transition-state theory with Eckart tunneling on ωB97M-V//ωB97X-D3(BJ) gives the gas-phase reaction RuCp2 + Si(NH2)(OSiH3)3 → Ru(NH2)Cp + Si(OSiH3)3(cyclo[CHCHCHCHCH]) (second reactant: a molecular model of an amino group on oxide; surface modeled: silicon oxynitride) (remark: not checked against measurements; another of the model's groups binds in the highest saddle, which may lie too low) a log10 of the rate constant in cm³ molecule⁻¹ s⁻¹ (100 °C, high-pressure limit) of -55.4, a log10 of the rate constant in cm³ molecule⁻¹ s⁻¹ (200 °C, high-pressure limit) of -46.1, a log10 of the rate constant in cm³ molecule⁻¹ s⁻¹ (300 °C, high-pressure limit) of -41.0 and a log10 of the rate constant in cm³ molecule⁻¹ s⁻¹ (400 °C, high-pressure limit) of -37.4. transition-state theory with Eckart tunneling on PW6B95-D3(BJ)//ωB97X-D3(BJ) (ωB97X-V for some structures) predicts that the insertion reaction RuCl₂(CO)₃ + SiCl₂ → Ru(SiCl₃)Cl(CO)₃ in the gas phase (remark: the same calculation in ωB97M-V missed its lab check on rates; in ωB97M-V at 300 °C it's limited by collisions, so only an upper bound; overstated, as the saddle lies below the reactants; may be far slower at low pressure) has a log10 of the rate constant in cm³ molecule⁻¹ s⁻¹ (100 °C, high-pressure limit) of -9.6, a log10 of the rate constant in cm³ molecule⁻¹ s⁻¹ (200 °C, high-pressure limit) of -9.5, a log10 of the rate constant in cm³ molecule⁻¹ s⁻¹ (300 °C, high-pressure limit) of -9.5 and a log10 of the rate constant in cm³ molecule⁻¹ s⁻¹ (400 °C, high-pressure limit) of -9.5. transition-state theory with Eckart tunneling on ωB97M-V//ωB97X-D3(BJ) predicts that the gas-phase ligand-exchange reaction RuOF₄ + SiH₂I₂ → RuOF₃I + SiH₂FI (remark: not checked against measurements) has a log10 of the rate constant in cm³ molecule⁻¹ s⁻¹ (100 °C, high-pressure limit) of -18.8, a log10 of the rate constant in cm³ molecule⁻¹ s⁻¹ (200 °C, high-pressure limit) of -18.0, a log10 of the rate constant in cm³ molecule⁻¹ s⁻¹ (300 °C, high-pressure limit) of -17.4 and a log10 of the rate constant in cm³ molecule⁻¹ s⁻¹ (400 °C, high-pressure limit) of -17.0. transition-state theory with Eckart tunneling on r2SCAN-D4//ωB97X-D3(BJ) gives the gas-phase protolysis RuHF4 + H2 → RuH2F3 + HF (remark: the same calculation in ωB97M-V missed its lab check on rates; a lower saddle may exist; one step's saddle wasn't found in DFT; needs a change of spin, so may be far slower) a log10 of the rate constant in cm³ molecule⁻¹ s⁻¹ (100 °C, quartet path, high-pressure limit) of -30.1, a log10 of the rate constant in cm³ molecule⁻¹ s⁻¹ (200 °C, quartet path, high-pressure limit) of -26.1, a log10 of the rate constant in cm³ molecule⁻¹ s⁻¹ (300 °C, quartet path, high-pressure limit) of -23.4 and a log10 of the rate constant in cm³ molecule⁻¹ s⁻¹ (400 °C, quartet path, high-pressure limit) of -21.5. transition-state theory with Eckart tunneling on ωB97M-V//ωB97X-D3(BJ) gives the gas-phase ligand exchange Pt(CH3)3Cp + AlCl3 → Pt(CH3)3Cl + AlCpCl2 (remark: not checked against measurements; in ωB97M-V at 300 °C it's limited by the products' separation, so only an upper bound; overstated, as the saddle lies below the reactants) a log10 of the rate constant in cm³ molecule⁻¹ s⁻¹ (100 °C, high-pressure limit) of -22.0, a log10 of the rate constant in cm³ molecule⁻¹ s⁻¹ (200 °C, high-pressure limit) of -19.1, a log10 of the rate constant in cm³ molecule⁻¹ s⁻¹ (300 °C, high-pressure limit) of -17.1 and a log10 of the rate constant in cm³ molecule⁻¹ s⁻¹ (400 °C, high-pressure limit) of -15.9. transition-state theory with Eckart tunneling on r2SCAN-D4//ωB97X-D3(BJ) gives the reaction of NbCl₄F with HF to form NbCl₃F₂ and HCl in the gas phase (remark: the same calculation in ωB97M-V missed its lab check on rates) a log10 of the rate constant in cm³ molecule⁻¹ s⁻¹ (100 °C, high-pressure limit) of -11.6, a log10 of the rate constant in cm³ molecule⁻¹ s⁻¹ (200 °C, high-pressure limit) of -11.8, a log10 of the rate constant in cm³ molecule⁻¹ s⁻¹ (300 °C, high-pressure limit) of -11.9 and a log10 of the rate constant in cm³ molecule⁻¹ s⁻¹ (400 °C, high-pressure limit) of -12.0. transition-state theory with Eckart tunneling on ωB97M-V//ωB97X-D3(BJ) predicts that the gas-phase ligand exchange SiH₂(CH₃)₂ + SiH₄ → SiH₃CH₃ + SiH₃CH₃ (remark: not checked against measurements) has a log10 of the rate constant in cm³ molecule⁻¹ s⁻¹ (100 °C, high-pressure limit) of -54.3, a log10 of the rate constant in cm³ molecule⁻¹ s⁻¹ (200 °C, high-pressure limit) of -45.7, a log10 of the rate constant in cm³ molecule⁻¹ s⁻¹ (300 °C, high-pressure limit) of -40.0 and a log10 of the rate constant in cm³ molecule⁻¹ s⁻¹ (400 °C, high-pressure limit) of -36.0. transition-state theory with Eckart tunneling on r2SCAN-D4//ωB97X-D3(BJ) gives the gas-phase ligand-exchange reaction WOF₄ + SiCl₄ → WOClF₃ + SiCl₃F (remark: not checked against measurements; part of the path wasn't followed, so the barrier may be higher) a log10 of the rate constant in cm³ molecule⁻¹ s⁻¹ (100 °C, high-pressure limit) of -25.3, a log10 of the rate constant in cm³ molecule⁻¹ s⁻¹ (200 °C, high-pressure limit) of -23.1, a log10 of the rate constant in cm³ molecule⁻¹ s⁻¹ (300 °C, high-pressure limit) of -21.6 and a log10 of the rate constant in cm³ molecule⁻¹ s⁻¹ (400 °C, high-pressure limit) of -20.6. transition-state theory with Eckart tunneling on ωB97M-V//ωB97X-D3(BJ) predicts that the gas-phase abstraction Al(CH3)3 + O → Al(CH2)(CH3)2 + OH (remark: in ωB97M-V at 300 °C it's limited by collisions, so only an upper bound; overstated, as the saddle lies below the reactants; the pair may be trapped as a complex) has a log10 of the rate constant in cm³ molecule⁻¹ s⁻¹ (100 °C, high-pressure limit) of -9.2, a log10 of the rate constant in cm³ molecule⁻¹ s⁻¹ (200 °C, high-pressure limit) of -9.2, a log10 of the rate constant in cm³ molecule⁻¹ s⁻¹ (300 °C, high-pressure limit) of -9.1 and a log10 of the rate constant in cm³ molecule⁻¹ s⁻¹ (400 °C, high-pressure limit) of -9.1. transition-state theory with Eckart tunneling on PW6B95-D3(BJ)//ωB97X-D3(BJ) predicts that the gas-phase protolysis HfCl4 + HN(CH3)2 → Hf(N(CH3)2)Cl3 + HCl (remark: the same calculation in ωB97M-V missed its lab check on rates) has a log10 of the rate constant in cm³ molecule⁻¹ s⁻¹ (100 °C, high-pressure limit) of -22.0, a log10 of the rate constant in cm³ molecule⁻¹ s⁻¹ (200 °C, high-pressure limit) of -20.3, a log10 of the rate constant in cm³ molecule⁻¹ s⁻¹ (300 °C, high-pressure limit) of -19.1 and a log10 of the rate constant in cm³ molecule⁻¹ s⁻¹ (400 °C, high-pressure limit) of -18.2. transition-state theory with Eckart tunneling on ωB97M-V//ωB97X-D3(BJ) gives the homogeneous gas reaction WOCl₄ + HBr → W(OH)BrCl₄ (addition route) (remark: not checked against measurements; may be far slower at low pressure) a log10 of the rate constant in cm³ molecule⁻¹ s⁻¹ (100 °C, high-pressure limit) of -26.7, a log10 of the rate constant in cm³ molecule⁻¹ s⁻¹ (200 °C, high-pressure limit) of -24.0, a log10 of the rate constant in cm³ molecule⁻¹ s⁻¹ (300 °C, high-pressure limit) of -22.1 and a log10 of the rate constant in cm³ molecule⁻¹ s⁻¹ (400 °C, high-pressure limit) of -20.8. transition-state theory with Eckart tunneling on PBE0-D3(BJ)//ωB97X-D3(BJ) predicts that the gas-phase ligand exchange GeH3Cl + AlH3 → GeH4 + AlH2Cl (remark: not checked against measurements; overstated, as the saddle lies below the reactants) has a log10 of the rate constant in cm³ molecule⁻¹ s⁻¹ (100 °C, high-pressure limit) of -11.2, a log10 of the rate constant in cm³ molecule⁻¹ s⁻¹ (200 °C, high-pressure limit) of -11.5, a log10 of the rate constant in cm³ molecule⁻¹ s⁻¹ (300 °C, high-pressure limit) of -11.7 and a log10 of the rate constant in cm³ molecule⁻¹ s⁻¹ (400 °C, high-pressure limit) of -11.8.